Simulation summary

Within r²SCAN+rVV10, the (10-14) surface plane of YBiZrO5 (R3m) (remark: may be polar) is found to have a surface energy per unit area of 0.85 J/m2.
Within r²SCAN, the (011) surface plane of vanadium dioxide(M1) (P2_1/c) is found to have a surface energy per unit area of 0.31 J/m2.
Within r²SCAN+rVV10, the (103) surface plane of Ag2MgSnTe4 (I-4) is found to have a surface energy per unit area of 0.46 J/m2.
Within r²SCAN, the (111) surface plane of Ag2CdSnO4 (C2/m) is found to have a surface energy per unit area of 0.69 J/m2.